[WC] monoclinic Mg3ZnO4 (C2/m, #12), neutral Mg vacancy defect (Vac_Mg) (site 3 of 3), 32-atom cell: total spin moment ms of the cell = 1.999 μB, maximum local spin moment = 0.304 μB
[OFR2] tetragonal NbCoAl5 (P4/mmm, #123), neutral Al vacancy defect (Vac_Al) (12-fold site), 28-atom cell, from the pure elements (remark: doubtful: it includes the strain energy of another functional's geometry): formation energy = 0.98 eV
[SG4] monoclinic V2TaNb2C5 (110) (C2/m, #12), 11.6 Å film (remark: doubtful: it includes the strain energy of another functional's geometry): specific surface energy = 3.36 J/m^2
[DFT (r2SCAN)] tetragonal BaMg3La2 (P4/mmm, #123), neutral O interstitial defect (O_i), 24-atom cell: largest displacement of a host atom = 0.208 angstrom
[r2SCAN+rVV10] triclinic PtTeCl2 (P-1, #2): length of lattice vector a = 3.970 angstrom, b = 6.761 angstrom, lattice parameter c = 7.713 angstrom, density ρ = 6.667 g/cm^3, mean nearest-neighbor separation = 2.464 angstrom, mean interatomic distance between tellurium and its 4 nearest neighbouring atoms = 2.621 angstrom
[DFT (r2SCAN)] orthorhombic triuranium octoxide (U3O8) (Cmmm, #65): maximum local spin moment = 0.834 μB
[hybrid DFT (HSE06)] tetragonal KNaLaNbO5 (P4/nmm, #129), Ru atom occupying a Nb lattice site (Ru_Nb), 1 in 4 (remark: doubtful: differences from other cells or methods may come from unequal k-meshes, smearings or other settings): maximum local spin moment = 1.633 μB
[DFT (r2SCAN)] orthorhombic Ga7P4As3 (Imm2, #44), Pb atom occupying a Ga lattice site (Pb_Ga) (next to 3 As and 1 P), 1 in 14: substitution energy = 2.20 eV
[DFT-PBEsol] chalcopyrite ZnSiP2 (I-42d), Co substituting for Zn, 1 in 8: total spin moment ms of the cell = 2.998 μB, maximum local spin moment = 1.738 μB
[hybrid DFT (HSE06)] epsilon-nickel nitride, Cu atom occupying a Ni lattice site (Cu_Ni), 1 in 18 (remark: doubtful: it includes the strain energy of another functional's geometry): substitution energy = 0.29 eV
[DFT (r2SCAN)] chalcopyrite ZnSnP2 (I-42d), Pt substituting for Sn, 1 in 10: length of lattice vector a = 5.643 angstrom, lattice parameter c = 11.15 angstrom, average distance from the dopant site to its 4 nearest neighbors = 2.318 angstrom, volume change per atom = -1.752 %
[r2SCAN+D4] alpha-cristobalite SiO2 (P41212), (101) surface, 12.3 Å film: ionisation energy = 8.67 eV [experimental value: SiO2 (amorphous): ionisation energy = 9.4 eV]